Within r2SCAN molecular dynamics, one impact of a neutral 25 eV Ar atom on β-phase Si3N4(0001) functionalized with 6.0 OH nm⁻² and 6.0 NH nm⁻² (normal incidence, aimed 0.1 Å from the highest Si atom, on a line passing 0.96 Å from O 1.2 Å above the top and 1.84 Å from H 1.1 Å above the top, slab at 0 K) (remark: one trajectory, not a mean) is found to have a greatest depth of the Ar (below the host's highest atom, negative above it) of -1.21 Å, a closest approach of the projectile to any H atom of 1.70 Å, a closest approach of the projectile to any N atom of 2.07 Å, a closest approach of the projectile to any O atom of 1.75 Å and a closest approach of the projectile to any Si atom of 1.77 Å.
Within r2SCAN molecular dynamics, one impact of a neutral 50 eV Ar atom on H/Si(111) at 1 ML on top Si sites with 5.2 H atoms per nm² swapped for Cl (polar angle 0°, aim 0.1 Å from highest Si, trajectory clearing H at 1.5 Å above the top by 0.10 Å and Si at the top by 0.10 Å, T_slab = 0 K) (remark: one trajectory, not a mean) is found to have a greatest depth of the Ar (below the host's highest atom, negative above it) of 1.40 Å, a closest approach of the projectile to any H atom of 1.11 Å, a closest approach of the projectile to any Si atom of 1.62 Å, a greatest recoil energy of any of the slab's Si atoms of 22.11 eV, a greatest recoil energy of any of the slab's Cl atoms of 0.22 eV and a greatest recoil energy of any of the slab's H atoms of 13.82 eV.